TaGeSi (C2/m) was studied in HISS, where its density of states within about 0.2 eV of the Fermi level equals 0.212 states/eV per atom.
rocksalt scandium nitride (Fm3̄m) (+4.5% uniaxial strain along [111], other dimensions held) was studied in GGA-PBEsol, where its density of states within about 0.2 eV of the Fermi level equals 0.031 states/eV per atom, its energy relative to the unstrained cell equals 29.47 meV/atom and its uniaxial stress, positive in tension equals 18.75 GPa.
Within TASK, Ti₂AlSb₃ (P4̄m2) is found to have a density of states within about 0.2 eV of the Fermi level of 0.416 states/eV per atom.
LaRu₂SiAs (I4mm) (at 4 GPa) was studied in HISS+SOC, where its density of states within about 0.2 eV of the Fermi level equals 0.300 states/eV per atom.
CdAg (I4₁/amd) (on the lattice of AuAg) was studied in PBEsol+D3(BJ), where its density of states within about 0.2 eV of the Fermi level equals 0.263 states/eV per atom and its mean Fermi velocity equals 13.86 10⁵ m/s.
Within SCAN, TiTaGaC (P3̄m1) (on the lattice of HfTaGaC) is found to have a density of states within about 0.2 eV of the Fermi level of 0.319 states/eV per atom.
YHfB4 (P6/mmm) was studied in r2SCAN+rVV10, where its density of states within about 0.2 eV of the Fermi level equals 0.208 states/eV per atom, its Drude plasma energy (mean over directions) equals 5.536 eV, its Drude plasma energy (in the basal plane) equals 5.770 eV, its Drude plasma energy (along c) equals 5.034 eV, its resistivity times mean free path, ρλ (mean over directions) equals 12.70 10⁻¹⁶ Ω m² and its resistivity times mean free path, ρλ (in the basal plane) equals 11.65 10⁻¹⁶ Ω m².
CaPdZnGe (R3m) was studied in rVV10, where its density of states within about 0.2 eV of the Fermi level equals 0.464 states/eV per atom and its mean Fermi velocity equals 5.574 10⁵ m/s.
Within GGA-PBEsol, TlMnF₆ (R3̄) (on the lattice of TlCoF6) is found to have a density of states within about 0.2 eV of the Fermi level of 0.250 states/eV per atom, a spin polarisation near the Fermi level of 15.73 % and a largest spin moment on one atom of 2.320 μB.
Within GGA-PBEsol, IrPdSi (F4̄3m) is found to have a density of states within about 0.2 eV of the Fermi level of 0.348 states/eV per atom, a mean Fermi velocity of 8.609 10⁵ m/s, a shear modulus (Hill average) of 84.17 GPa, a Young's modulus (Hill average) of 225.3 GPa, an elastic constant C11 of 417.0 GPa and an elastic constant C12 of 139.3 GPa.
Sc₃S₂ (R3̄m) was studied in WC, where its density of states within about 0.2 eV of the Fermi level equals 0.967 states/eV per atom.
Within LDA, stannite copper manganese tin selenide (I4̄2m) (+1% biaxial strain in the (001) plane) is found to have a density of states within about 0.2 eV of the Fermi level of 0.121 states/eV per atom, a spin polarisation near the Fermi level of 19.63 % and a largest spin moment on one atom of 4.575 μB.
Mg₄YSc₃Ir₂ (Amm2) (-0.75% biaxial strain in the (010) plane) was studied in MS-B86bl (remark: doubtful), where its density of states within about 0.2 eV of the Fermi level equals 0.567 states/eV per atom.
Within HSE, MnAgGa (P6₃/mmc) (on the lattice of MnCuGa) is found to have a density of states within about 0.2 eV of the Fermi level of 0.291 states/eV per atom, a spin polarisation near the Fermi level of -25.65 % and a largest spin moment on one atom of 4.249 μB.
Within r2SCAN+rVV10, Cu₂VS₄ (P4̄2m) (+2.4% biaxial strain in the (001) plane) is found to have a density of states within about 0.2 eV of the Fermi level of 0.763 states/eV per atom.
TiMoSi₃C₅ (P3m1) was studied in v2-sregTM, where its density of states within about 0.2 eV of the Fermi level equals 0.320 states/eV per atom.
Within LDA, Zr₅Ag (P4/mmm) is found to have a density of states within about 0.2 eV of the Fermi level of 1.129 states/eV per atom.
Y₄SbP₂Se (P2/m) was studied in BEEF-vdW, where its density of states within about 0.2 eV of the Fermi level equals 0.265 states/eV per atom.
Ba₃PtAu₂P₃ (R32) was studied in HSE, where its density of states within about 0.2 eV of the Fermi level equals 0.140 states/eV per atom, its shear modulus (Hill average) equals 36.00 GPa, its Young's modulus (Hill average) equals 91.95 GPa, its elastic constant C11 equals 135.7 GPa, its elastic constant C12 equals 61.07 GPa and its elastic constant C13 equals 31.12 GPa.
Within LAK, AuIn₂ (P4/mmm) (on the lattice of PdIn2) is found to have a density of states within about 0.2 eV of the Fermi level of 0.317 states/eV per atom.
Within r²SCAN, V₆N (P3̄1m) (on the lattice of Mn6N) is found to have a density of states within about 0.2 eV of the Fermi level of 1.153 states/eV per atom.
InGa4N3Sb2 (R3m) was studied in r²SCAN, where its density of states within about 0.2 eV of the Fermi level equals 0.263 states/eV per atom.
Ti6HfAl (P-6m2) (+1% biaxial strain in the (0001) plane, other dimensions held) was studied in r²SCAN, where its density of states within about 0.2 eV of the Fermi level equals 0.830 states/eV per atom, its energy relative to the unstrained cell equals 3.016 meV/atom and its mean in-plane stress, positive in tension equals 2.605 GPa.
Within r²SCAN, Y2Ni2Te (P-6m2) (-2% biaxial strain in the (0001) plane) is found to have a density of states within about 0.2 eV of the Fermi level of 1.040 states/eV per atom, an energy relative to the unstrained cell of 8.116 meV/atom and a mean in-plane stress, positive in tension of -2.982 GPa.